Calculated properties

Zn10S6Te3Se in P1, No. 1; PBEsol; mean Te–neighbor distance (4 nearest neighbors): 2.591 Å